Relaxed structures from a DFT study of C on O's site next to interstitial Na in SiO2 (P3221)

They can include metastable forms and reference structures, such as a clean host or a free molecule. Learned potentials proposed many of the starting structures, and made any amorphous part.

A periodic cell (CNaO95Si48, charge -1), relaxed in r2SCAN:
145
Lattice="-12.2978 4.2601 0 -2.4596 -12.7802 0 7.3787 4.2601 10.8319" pbc="T T T"
Si -8.592 -6.227 0.036
Si -6.07 -2.006 0.006
Si -1.179 -2.006 0.02
Si -8.568 2.272 0.015
O -4.704 -10.605 0.423
O -7.099 2.552 0.618
O -12.103 -6.024 0.699
O -2.177 -6.029 0.656
O -7.168 -5.931 0.738
O -9.585 -1.778 0.653
O -4.63 -1.819 0.688
O -11.974 2.29 0.674
Si -1.291 0.855 0.795
O -2.247 -11.269 0.902
O -4.705 1.629 1.025
O -4.682 -6.654 1.129
O -12.038 -2.566 1.139
O -7.116 -2.533 1.125
O -9.621 -6.765 1.151
O -2.148 -2.691 1.177
O -9.491 1.766 1.236
Na -4.47 -8.847 1.596
Si -6.099 1.976 1.746
Si -1.187 -6.584 1.825
Si -11.07 -6.529 1.827
Si -6.121 -6.423 1.847
Si -8.561 -2.284 1.796
Si -3.577 -2.329 1.813
Si -10.973 1.932 1.859
O -1.587 0.415 2.333
O -6.517 -7.889 2.426
O -1.754 -7.95 2.439
O -9.08 -3.667 2.445
O -6.665 0.634 2.429
O -11.548 -7.927 2.465
O -4.153 -3.698 2.469
O -11.403 0.534 2.538
O -5.918 3.103 2.888
O -10.958 -5.412 2.989
O -1.072 -5.439 2.963
O -8.465 -1.176 2.972
O -3.508 -1.219 2.994
O 1.334 -1.165 2.992
O -6.024 -5.394 3.069
O -3.623 -9.667 3.335
Si -2.529 -0.036 3.533
Si -7.478 -8.54 3.578
Si -10.006 -4.277 3.624
Si -0.153 -4.295 3.623
Si -7.563 -0.003 3.61
Si -10.04 4.255 3.631
Si -2.621 -8.559 3.729
Si -5.072 -4.231 3.675
O -8.425 -7.385 4.178
O -6.03 -3.069 4.244
O -1.081 -3.111 4.207
O -3.46 1.13 4.164
O -3.383 -7.208 4.281
O -10.914 -3.12 4.279
O -8.519 1.119 4.261
O 1.371 1.168 4.274
O -9.049 -4.913 4.761
O 0.705 -4.895 4.846
O -6.594 -0.579 4.772
O -1.613 -0.598 4.751
O -9.093 3.623 4.785
O -4.114 3.619 4.75
O -1.518 -9.017 4.855
O -4.164 -4.791 4.883
Si -8.509 -6.3 5.381
Si 1.286 -6.266 5.447
Si -6.087 -1.966 5.423
Si -1.119 -1.991 5.374
Si -8.553 2.248 5.42
Si -3.565 2.219 5.352
Si 1.341 2.314 5.42
Si -3.562 -6.175 5.477
O -7.045 -6.07 6.013
O 0.34 -1.796 6.038
O -9.546 -1.682 6.033
O -7.075 2.483 6.017
O 2.823 2.474 6.043
O -4.626 -1.77 6.075
O -2.183 2.484 6.122
O -2.138 -5.883 6.175
O -2.125 -2.473 6.541
O -4.63 1.691 6.471
O -7.037 5.926 6.527
O -4.578 -6.761 6.597
O 0.298 -6.778 6.614
O -7.103 -2.467 6.569
O 2.785 -2.508 6.626
O 0.33 1.815 6.59
Si -6.049 -6.52 7.206
Si -3.578 -2.272 7.197
Si 1.312 -2.268 7.235
Si -8.574 -2.248 7.199
Si -6.052 1.988 7.169
Si -1.132 2.004 7.237
Si 3.817 1.952 7.198
Si -1.139 -6.499 7.283
O 3.133 -7.889 7.74
O -4.005 -3.695 7.828
O 3.242 0.563 7.796
O -1.712 -7.878 7.89
O 0.795 -3.643 7.902
O -6.612 0.64 7.871
O -1.622 0.603 7.881
O -4.096 4.899 7.897
O -6 -5.345 8.311
O -5.96 3.122 8.314
O 3.809 -5.395 8.379
O -3.518 -1.154 8.366
O 1.354 -1.143 8.398
O 3.917 3.016 8.387
O -1.081 3.103 8.425
O -1.057 -5.408 8.477
Si 2.292 -8.511 9.019
Si -5.029 -4.241 8.957
Si -7.554 0.009 9.023
Si -2.612 0.012 9.01
Si 2.307 0.022 8.987
Si -5.084 4.283 9.022
Si -0.132 -4.243 9.08
Si -0.161 4.263 9.058
O 1.135 -7.362 9.364
O -5.876 -2.979 9.47
O -3.565 1.16 9.622
O 1.383 1.172 9.633
O -6.049 5.408 9.632
O -1.052 -3.08 9.711
O 3.791 -3.122 9.701
O -1.118 5.392 9.704
O -4.205 -4.882 10.194
O -6.656 -0.609 10.215
O -1.726 -0.589 10.221
O 3.261 -0.571 10.153
O -4.19 3.632 10.207
O 0.788 3.655 10.221
O 0.795 -4.873 10.255
C 5.723 3.881 10.424
Si 1.176 -6.407 10.65
Si -6.116 -2.036 10.761
Si 3.763 -1.94 10.81
Si -3.661 2.244 10.825

A periodic cell (CNaO95Si48, net moment 1 μB), relaxed in HSEsol:
145
Lattice="-12.3311 4.2716 0 -2.4662 -12.8149 0 7.3987 4.2716 10.8366" pbc="T T T"
Si -3.677 -6.32 0.046
Si -6.107 -2.014 0.011
Si -1.159 -2.044 0.067
O -4.745 -10.59 0.443
O -7.135 2.524 0.613
O -12.156 -6.077 0.723
O -7.211 -5.965 0.678
O -9.614 -1.796 0.654
O -4.682 -1.759 0.713
O -12.038 2.363 0.744
O -2.258 -11.344 0.841
O -2.271 -6.117 0.764
Si -1.308 0.962 0.858
O -9.661 -6.761 1.113
O -4.776 -6.832 1.136
O -12.09 -2.489 1.098
O -7.15 -2.526 1.125
O -4.717 1.747 1.081
O -2.23 -2.585 1.152
O -9.546 1.788 1.187
Si -11.085 -6.535 1.828
Si -6.204 -6.465 1.808
Si -8.589 -2.276 1.797
Si -3.659 -2.305 1.835
Si -6.151 2.003 1.768
Si -1.165 -6.569 1.856
Si -10.98 1.974 1.881
Na -4.802 -9.001 1.972
O -1.715 0.404 2.295
O -6.697 -7.873 2.441
O -4.193 -3.691 2.444
O -6.66 0.641 2.438
O -11.529 -7.922 2.498
O -9.088 -3.643 2.478
O -1.561 -7.936 2.555
O -11.417 0.592 2.563
O -1.053 -5.374 2.932
O -8.485 -1.147 2.941
O -6.035 3.125 2.915
O -10.958 -5.402 2.958
O -6.055 -5.406 2.988
O -3.557 -1.23 3.032
O 1.398 -1.133 2.989
O -3.352 -9.817 3.187
Si -7.601 -8.563 3.606
Si -10.022 -4.283 3.625
Si -5.084 -4.294 3.636
Si -0.122 -4.282 3.636
Si -2.58 -0.053 3.559
Si -7.558 -0.018 3.603
Si -2.489 -8.65 3.707
Si -10.003 4.273 3.65
O -1.038 -3.11 4.243
O -3.476 1.123 4.192
O -8.521 -7.449 4.281
O -3.41 -7.405 4.274
O -6.01 -3.161 4.284
O -10.932 -3.146 4.296
O -8.48 1.101 4.292
O 1.438 1.146 4.315
O -6.595 -0.654 4.725
O -1.603 -0.605 4.709
O -4.131 3.596 4.672
O -9.095 -4.948 4.764
O -4.137 -4.936 4.756
O 0.728 -4.935 4.828
O -9.067 3.606 4.778
O -1.467 -9.087 4.906
Si -8.559 -6.308 5.422
Si -3.574 -6.301 5.406
Si 1.284 -6.302 5.447
Si -6.098 -2.019 5.411
Si -1.112 -1.975 5.38
Si -8.561 2.235 5.432
Si -3.604 2.23 5.357
Si 1.352 2.273 5.463
O -7.084 -6.072 6.009
O -2.162 -5.996 6.113
O -4.659 -1.791 6.081
O 0.326 -1.753 6.061
O -9.595 -1.728 6.064
O -7.113 2.486 6.076
O -2.211 2.508 6.09
O 2.8 2.397 6.157
O -4.617 -6.795 6.536
O -7.138 -2.488 6.545
O -2.145 -2.426 6.523
O -4.663 1.745 6.478
O 0.293 -6.799 6.61
O 2.765 -2.515 6.595
O 0.282 1.786 6.569
O -7.05 6.002 6.608
Si -6.059 -6.515 7.172
Si -1.157 -6.525 7.247
Si -8.577 -2.225 7.201
Si -3.589 -2.249 7.191
Si 1.316 -2.241 7.229
Si -6.068 2.026 7.207
Si -1.166 2.025 7.209
Si 3.835 1.934 7.277
O 3.19 -7.859 7.844
O -3.985 -3.672 7.827
O -1.696 -7.879 7.915
O 0.78 -3.601 7.896
O -1.679 0.649 7.867
O -6.589 0.686 7.931
O -4.113 4.966 7.891
O 3.356 0.561 7.958
O -5.975 -5.334 8.263
O -3.546 -1.122 8.342
O -5.952 3.181 8.322
O -1.068 -5.389 8.391
O 3.868 -5.376 8.35
O 1.401 -1.119 8.379
O -1.082 3.14 8.37
O 3.931 3.055 8.425
Si -4.996 -4.255 8.931
Si 2.25 -8.488 8.996
Si -0.162 -4.235 9.028
Si -7.54 0.014 9.041
Si -2.638 0.03 8.996
Si -5.056 4.319 9.018
Si -0.161 4.267 9.039
Si 2.344 -0.015 9.064
O 1.116 -7.414 9.466
O -5.865 -3.029 9.484
O -3.573 1.167 9.639
O 3.828 -3.163 9.727
O -1.088 -3.106 9.691
O 1.431 1.147 9.69
O -6 5.449 9.677
O -1.112 5.379 9.705
O -4.185 -4.928 10.147
O 0.764 -4.887 10.19
O -6.652 -0.655 10.202
O -1.738 -0.606 10.169
O 0.773 3.627 10.187
O -4.144 3.664 10.172
O 3.207 -0.671 10.255
C 5.745 3.92 10.443
Si 1.145 -6.368 10.679
Si -6.109 -2.064 10.747
Si -1.24 -1.977 10.825
Si -3.658 2.271 10.812
Si -1.191 6.53 10.823

A periodic cell (CNaO95Si48, charge -1), relaxed in HSEsol:
145
Lattice="-12.3311 4.2716 0 -2.4662 -12.8149 0 7.3987 4.2716 10.8366" pbc="T T T"
Si -8.625 -6.252 0.035
Si -6.098 -2.028 0.007
Si -1.2 -2.009 0.029
Si -8.603 2.262 0.006
O -4.746 -10.646 0.432
O -7.154 2.552 0.636
O -12.176 -6.06 0.728
O -2.234 -6.074 0.701
O -9.64 -1.785 0.674
O -4.681 -1.828 0.717
O -12.054 2.305 0.719
O -7.223 -5.955 0.769
Si -1.316 0.86 0.79
O -2.289 -11.295 0.872
O -4.752 1.652 0.993
O -9.684 -6.768 1.12
O -4.74 -6.724 1.109
O -12.101 -2.549 1.1
O -7.171 -2.534 1.1
O -2.193 -2.691 1.152
O -9.557 1.784 1.202
Na -4.591 -8.922 1.683
Si -6.129 1.993 1.738
Si -1.189 -6.586 1.827
Si -11.111 -6.531 1.828
Si -6.153 -6.444 1.847
Si -8.595 -2.274 1.795
Si -3.602 -2.325 1.813
Si -11.013 1.96 1.863
O -1.607 0.438 2.328
O -6.672 0.661 2.442
O -11.558 -7.917 2.497
O -6.555 -7.889 2.454
O -1.693 -7.945 2.485
O -4.159 -3.683 2.488
O -9.1 -3.64 2.473
O -11.417 0.576 2.57
O -1.048 -5.418 2.927
O -8.469 -1.152 2.943
O -5.927 3.125 2.862
O -10.97 -5.398 2.959
O -6.009 -5.402 3.044
O -3.504 -1.212 2.979
O 1.366 -1.139 2.974
O -3.566 -9.681 3.321
Si -2.525 -0.044 3.526
Si -7.506 -8.573 3.584
Si -10.02 -4.289 3.626
Si -0.134 -4.302 3.622
Si -7.563 -0.004 3.604
Si -10.043 4.269 3.637
Si -2.574 -8.58 3.733
Si -5.068 -4.253 3.674
O -8.449 -7.445 4.216
O -1.062 -3.141 4.233
O -3.445 1.106 4.188
O -3.341 -7.251 4.311
O -10.922 -3.158 4.317
O -6.024 -3.113 4.272
O -8.506 1.103 4.284
O 1.403 1.15 4.302
O -9.069 -4.966 4.732
O -6.597 -0.618 4.737
O -1.596 -0.626 4.713
O -4.12 3.588 4.716
O 0.715 -4.945 4.82
O -9.104 3.603 4.768
O -1.488 -9.067 4.854
O -4.157 -4.84 4.858
Si -8.544 -6.335 5.386
Si -6.111 -1.99 5.419
Si -1.127 -2.005 5.37
Si -8.578 2.239 5.423
Si -3.587 2.205 5.352
Si 1.344 2.302 5.43
Si 1.281 -6.298 5.455
Si -3.568 -6.208 5.48
O -7.091 -6.098 6.022
O -4.674 -1.781 6.101
O 0.311 -1.807 6.063
O -9.604 -1.689 6.063
O 2.803 2.446 6.091
O -7.123 2.485 6.051
O -2.223 2.479 6.138
O -2.176 -5.9 6.217
O -4.675 1.705 6.449
O -7.156 -2.465 6.54
O -2.164 -2.456 6.511
O -7.077 5.954 6.523
O -4.619 -6.779 6.565
O 0.27 -6.786 6.602
O 2.762 -2.514 6.598
O 0.296 1.823 6.564
Si -6.07 -6.517 7.196
Si -3.596 -2.255 7.196
Si 1.311 -2.26 7.234
Si -8.604 -2.236 7.202
Si -6.072 2.015 7.178
Si -1.146 2.024 7.23
Si 3.83 1.962 7.22
Si -1.148 -6.501 7.295
O 3.154 -7.877 7.773
O -3.998 -3.666 7.85
O -1.704 -7.867 7.923
O 0.806 -3.617 7.93
O -1.619 0.638 7.902
O 3.292 0.584 7.861
O -6.614 0.685 7.91
O -4.098 4.961 7.925
O -5.991 -5.32 8.263
O -3.509 -1.124 8.341
O -5.944 3.17 8.288
O 3.852 -5.383 8.355
O 1.385 -1.12 8.37
O -1.066 3.138 8.392
O 3.953 3.051 8.374
O -1.031 -5.399 8.466
Si -5.023 -4.247 8.949
Si 2.305 -8.521 9.024
Si -7.553 0.011 9.029
Si -2.603 0.019 9.01
Si 2.334 0.011 9.008
Si -5.08 4.314 9.025
Si -0.114 -4.246 9.087
Si -0.148 4.271 9.059
O 1.145 -7.384 9.366
O -5.87 -3.01 9.498
O -3.548 1.152 9.644
O 3.822 -3.157 9.723
O -1.032 -3.104 9.741
O 1.412 1.146 9.666
O -6.04 5.422 9.661
O -1.102 5.375 9.732
O -4.207 -4.933 10.156
O 0.808 -4.9 10.242
O -6.656 -0.638 10.194
O -1.718 -0.616 10.196
O 3.252 -0.628 10.167
O -4.185 3.629 10.18
O 0.794 3.627 10.198
C 5.723 3.889 10.434
Si 1.168 -6.429 10.643
Si -6.145 -2.057 10.765
Si 3.75 -1.989 10.831
Si -3.675 2.251 10.82
